MS-B86bl gives MgPd5Se (space group P4/mmm) a calculated band gap of 0.00 eV.